The reaction HfCp2Me2 → C12H15Hf* + H* (by C-H scission; HfCp2Me2 = bis(cyclopentadienyl)dimethylhafnium) at a full inhibitor layer of acetylacetone (enol) (bound by Hacac → C5H7O2* + ½ H2; 2.5 per nm²) on clean (0001) surface of ruthenium (supercell area of 1.57 nm²) was studied in optB88-vdW//r²SCAN+rVV10 (remark: not checked against measurements; the inhibitors move aside, over an unknown barrier), where its apparent activation energy relative to the separated reactants equals 0.72 eV, its activation barrier relative to the adsorbed state equals 1.82 eV, its shift of the transition-state energy by the inhibitor, inhibited less uninhibited surface, each at its best site equals 1.68 eV and its energy of the adsorbed products relative to the separated reactants equals 0.18 eV.